First-principles data

Compound	Space group	Case	Method	Calculated band gap [eV]	experiment
In3Al2As5	No. 160	+3% [0001] uniaxial strain	WC	0.00	-
LiAg2SbS4	No. 82	-0.5% [110] uniaxial strain	HSE06	1.98	-
Mg2Sc6C	No. 225	in the Mg2Sc6O lattice	mBEEF	0.00	-
sodium diselenide	No. 12	-	B1WC	1.74	-
Ag4BC	P4/mmm	-	HISS	0.00	-
V2CO	No. 141	-	HISS	0.00	-
K2ThSnS4	No. 10	in the Rb2ThSnS4 lattice	vdW-DF-cx	1.60	-
RbKMg2Sb2	P4mm	-	r2SCAN+D3(BJ)	1.61	-
BiSbAs2	R3m	-1% uniaxial strain along [1-100]	HSE06+D3(BJ)	0.00	-
Cs2AcLaTeS3	No. 6	-	PBEsol	1.82	-
CaTa2O6	P4/mmm	on the lattice of SrTa2O6	DD-RSH-CAM	4.32	unstrained CaTa2O6 (phase not stated): band gap 4.0 eV
SrAs2O6	P-31m	-	HSE06@PBE	5.30	-
NiAuIn2	No. 160	-	PBEsol	0.00	-
ScPd5Si	No. 123	-	LDA	0.00	-
magnesium oxide	No. 186	in the ZnO lattice	HSE03	5.05	unstrained MgO (rock-salt, Fm-3m): band gap 7.8 eV (approximate)
MnAlF5	No. 71	(100) plane strained biaxially by +2.4%	DD-r2SCANH	9.73	-